Task: estimate the DD-r²SCAN result for Ru<sub>i</sub> in 4H-SiC (most stable configuration of each charge state) (remark: not checked against measurements).
Answer: relaxation volume for q = +1, E<sub>F</sub> at the VBM 13.2 Å3, relaxation volume (charge state +1, electron reservoir at the CBM) 13.7 Å3, slope of defect formation energy vs. (001) biaxial tensile strain, charge state +1, Fermi level at VBM -445 meV/%, lowest slope of formation energy vs. tensile strain among defect orientations, uniaxial stress along [100], charge +1, Fermi level at the valence band maximum -197 meV/% and upper limit over orientations of the formation energy vs. tensile strain slope, uniaxial stress along [100], charge +1, Fermi energy at the valence band edge -138 meV/%

Q: What does r2SCAN meta-GGA give for interstitial As in monoclinic HfO2 (P21/c) (in the lowest form on its migration path) (remark: not checked against measurements)?
A: The relaxation volume for q = -1, E<sub>F</sub> at the VBM is 12.2 Å3 and the relaxation volume (charge state -1, electron reservoir at the CBM) is 11.3 Å3.

Task: estimate the r2SCAN meta-GGA result for interstitial C in diamond cubic Si (Fd-3m) (in its lowest form at each charge).
Answer: relaxation volume for q = +1, E<sub>F</sub> at the VBM 9.6 Å3, relaxation volume (charge state +1, electron reservoir at the CBM) 6.7 Å3, lowest (most negative or least positive) strain derivative of the formation energy among defect orientations, (001) biaxial tension, charge state +1, Fermi level at the valence band maximum -152 meV/%, maximum dE_f/dε over defect orientations for biaxial tensile strain in the (001) plane, q = +1, E<sub>F</sub> at the VBM 83 meV/%, lowest slope of formation energy vs. tensile strain among defect orientations, uniaxial stress along [110], charge +1, Fermi level at the valence band maximum -71 meV/% and upper limit over orientations of the formation energy vs. tensile strain slope, uniaxial stress along [110], charge +1, Fermi energy at the valence band edge 91 meV/%